Computed values

tolbachite (copper(II) chloride) / PBE+D2 / magnetic moment per atom: 0.00 μB/atom
K2NiF4-type distrontium ruthenate / revPBE / magnetic moment per atom: 0.05 μB/atom
hexagonal ordered MnSe0.5Te0.5 (P-6m2) / hybrid DFT (HSE06) / magnetic moment per atom: 0.00 μB/atom
orthorhombic CoLuO7Si2 (Cmme) / PBE+U / magnetic moment per atom: 0.00 μB/atom
rhombohedral rhenium hexachloride (ReCl6) (R-3), -3% uniaxial deformation along [0001], cell otherwise fixed / rev-vdW-DF2 / magnetic moment per atom: 0.14 μB/atom
cubic AlO6RuY2 (Fm-3m) / DFT-PBEsol / magnetic moment per atom: 0.00 μB/atom
monoclinic Br2Cl2V (Cm), external pressure of 3 GPa / PBE+D3(BJ) / magnetic moment per atom: 0.20 μB/atom
trigonal CrN2Zr (P-3m1), in the ZrMoN2 lattice / DFT-PBEsol / magnetic moment per atom: 0.49 μB/atom
rhombohedral AlBiFe2O6 (R3), in the TiBiFe2O6 lattice / PBE+U / magnetic moment per atom: 1.00 μB/atom
hübnerite (manganese tungstate), biaxially strained by +3% in the (100) plane / DFT-PBE / magnetic moment per atom: 0.83 μB/atom
hexagonal Cu2NiSe3 (P-6m2), external pressure of 4.5 GPa / DFT (r2SCAN) (remark: doubtful) / magnetic moment per atom: 0.16 μB/atom
tetragonal Co4MnNi3 (P-4m2) / DFT (LDA) / magnetic moment per atom: 1.34 μB/atom
monoclinic CoF6MgNa (C2) / DFT (r2SCAN) / magnetic moment per atom: 0.15 μB/atom
ScCrBC (Pmmn) / DFT-PBE / magnetic moment per atom: 0.00 μB/atom
fcc nickel / DFT (r2SCAN) / magnetic moment per atom: 0.73 μB/atom [experiment: saturation moment per atom 0.616 μB (extrapolated to 0 K)]
tetragonal LaVZn2 (P4/mmm), in the LaMnZn2 lattice / DFT (r2SCAN) / magnetic moment per atom: 0.63 μB/atom
cubic AgRu3 (Pm-3m), in the Ru3Rh lattice / DFT-PBEsol / magnetic moment per atom: 0.34 μB/atom
Sr2MnFeO6 (P4/mmm), +1.6% biaxial strain in the (100) plane, other dimensions held / DFT-PBEsol / magnetic moment per atom: 0.68 μB/atom
cubic MnPtSb (P-43m) / DFT (LDA) / magnetic moment per atom: 1.27 μB/atom [experiment: MnPtSb (C1b, F-43m): saturation moment per atom 1.38 μB (0 K, slowly cooled from 850 C, ordered)]
orthorhombic CdMnO6Ti2 (Pmc21) / PBE+U / magnetic moment per atom: 0.00 μB/atom
tetragonal Co2CuTa (P4/mmm), in the TiTaCo2 lattice / WC / magnetic moment per atom: 0.03 μB/atom
ScVBr6 (P-31m) / DFT (r2SCAN) / magnetic moment per atom: 0.25 μB/atom
CrNbTe4, nanosheet / HSE03 / magnetic moment per atom: 0.47 μB/atom
hexagonal FeGeSc (P-62m), under uniaxial strain of +1.6% in the [0001] direction / DFT-PBE / magnetic moment per atom: 0.61 μB/atom
hexagonal Ba2CuS3 (P-6) / DFT-PBEsol / magnetic moment per atom: 0.07 μB/atom
hexagonal CoCu (P-6m2), under uniaxial strain of +1% in the [11-20] direction / DFT-PBEsol / magnetic moment per atom: 0.77 μB/atom
tetragonal CCo2Mn6N (P4/mmm) / DFT-PBE / magnetic moment per atom: 1.86 μB/atom
tetragonal AlBi2MnO6 (P4/mmm), external pressure of 8 GPa / hybrid DFT (HSE06) (remark: doubtful) / magnetic moment per atom: 0.39 μB/atom
tetragonal FePdRh2 (P4mm) / DFT-PBE / magnetic moment per atom: 0.73 μB/atom
Mo3Fe3AlGe (Pm), +0.8% biaxial strain in the (010) plane / DFT-PBE / magnetic moment per atom: 0.78 μB/atom
SrV2C2 (P4mm), spins alternating (100) planes / DFT-PBE / magnetic moment per atom: 0.00 μB/atom
monoclinic CoFe2Ni (P2/m) / AM05 / magnetic moment per atom: 1.92 μB/atom